a Si vacancy with added 2 H near the interface of HfO2 on Si(001), 3.1 Å into the Si from interface 1, the upper (001) face of Si against HfO2
functional: hybrid DFT (HSE06)
remark: one site in one model; not checked against measurements
binding energy (positive if bound) relative to 2 separate atoms of interstitial H 7.9 Å into the Si (Fermi level at the CBM of Si): 3.84 eV

CH3N adsorbed on Al/Cu-terminated θ-CuAl2(101)
functional: optB88-vdW//rev-vdW-DF2
remark: the same calculation in rev-vdW-DF2 missed its lab check
formation energy relative to CH4(g), NH3(g) and H2(g): 0.10 eV

atomic N on the Si/Ti-terminated C54-TiSi2(131) surface, axes a < b < c, the most weakly bound atom of an adsorbed layer of 5.4 N atoms/nm² (4 per cell), with the others left on the surface, most stable site
functional: rev-vdW-DF2
N vibrational frequency (lowest of three modes, frozen lattice): 439 1/cm
second lowest of the three N normal-mode frequencies in a rigid host: 491 1/cm
highest of the three N normal-mode frequencies in a rigid host: 640 1/cm

non-crystalline In-Ga oxide of metal composition In:Ga = 1:5, Ga atom (bonded to 4 O at 1.82 to 1.89 Å) (the 4th highest in coupling of 4 such), defect-free, melt-quenched sample 4
functional: HSE06 on r²SCAN geometries
remark: such values missed their lab check; a learned potential made the glass
⁷¹Ga C_Q: -12.0 MHz

reactant complex of the gas-phase reaction Mo(MeCp)(CO)(NO) + Si(OH)(OSiH3)3 → MoH(OSi(OSiH3)3)(MeCp)(CO)(NO), singlet; second reactant: a molecular model of a lone silanol; surface modeled: silica
functional: ωB97X-D3(BJ)
ΔS(298 K, 1 bar) relative to separated reactants: -229.5 J/(mol K)
internuclear distance R(Mo–Si) of the additional bond between the two reactant fragments: 2.47 Å
Mayer bond order of the additional Mo–Si bond between the two reactants: 0.75
internuclear distance R(Mo–H) of the additional bond between the two reactant fragments: 1.72 Å
Mayer bond order of the additional Mo–H bond between the two reactants: 0.62
q_Hirshfeld (first reactant fragment): 0.22 e

rutile titanium dioxide, rhodium incorporated on the titanium sublattice, overall spin moment 1 μB when the defect charge is 0, 0 μB when it is -1
functional: hybrid DFT (HSE06)
remark: depends on the cell's size; such energies were too low in their lab check
Eem^vert (e⁻ capture, initial q = 0): 1.51 eV
vertical absorption energy for exciting an electron from the defect at charge -1 to the conduction band: 2.89 eV

AlAs (F-43m) with S on 3.12% of the As sites (6.8×10²⁰ cm⁻³), periodic array of neutral dopants, at the undoped r2SCAN lattice, no spin-orbit coupling
functional: LAK on r²SCAN geometries
remark: the same calculation in HSE06 missed its lab check
computed energy gap change due to doping, between the band edges of host character: 0.014 eV

splitting of surface-bound CoCl2 into surface-bound CoCl and Cl on the Al/Co-terminated (110) face of CoAl already carrying 6.6 CH3 adsorbates per square nanometer, periodic surface cell of 0.91 square nanometres
functional: harmonic transition-state theory on RPBE//rev-vdW-DF2
remark: the layer rearranges into a higher form than its reference, and a lower one may exist
log10(kf/s⁻¹) at 200 °C: 5.0
log10(kf/s⁻¹) at 300 °C: 6.3
log10(kf/s⁻¹) at 400 °C: 7.3

H2O2 + F⁻ (aq) oxidation of the Si–C bond of the SiC or SiCO cluster model SiF3–CH2SiH3, +3 explicit H2O, [preassociated etchant] = 1 M, stepwise oxidation
functional: ωB97M-V/SMD//B3LYP-D4
remark: this method missed its lab check; probably too high, as this functional overestimates saddles with a long O-O bond
Gibbs energy of the third transition state relative to the separated reactants (C-O forms, Si-C breaks and O-O breaks, 25 °C): 93.8 kJ/mol

amorphous SiO2 bearing 4.1 fluorine atoms per square nanometer, N atom (in C8H24MoN4; bonded to 2 C and Mo, and to Si of the surface) of reacted Mo(NMe2)4 (inserted into a surface Si-O bond), adsorbate coverage of 0.69 per nm²
functional: HSE06 ΔSCF on r²SCAN+rVV10 geometries
remark: its lab check passed, but had no case like this; one small patch, and a learned potential made the glass; the surface is metastable, as it has a lower form; other products may be lower
EB(N 1s) (adsorbate-free surface E_vac = 0, calibrated to one experimental line): 405.20 eV

cubic indium phosphide (InP) (F-43m, #216), PKA on the In sublattice, individual trajectory, 144-atom cell, T = 0 K, struck atom bound to 4 P atoms and given 10.9 eV of kinetic energy, directed about 3° from [-1-1-1] and 68° from the direction of a bonding partner, P atom 4.4 Å forward along the recoil axis at a lateral offset of 2.2 Å
functional: DFT (r2SCAN)
remark: not checked against measurements; may be off, as a trajectory didn't conserve energy well
maximum potential energy along the trajectory relative to the perfect crystal: 9.17 eV

Gd-substituted GaN in the layered hexagonal phase, kept flat, with Gd at 33.3% cation-site occupancy, in-plane lattice fixed to that of wurtzite (0001) at -3% biaxial strain, one Ga32Gd16N48 special quasirandom structure
functional: HSE06 on r²SCAN+rVV10 geometries
remark: not checked against measurements
total energy relative to the wurtzite-structure film: 402.4 meV per formula unit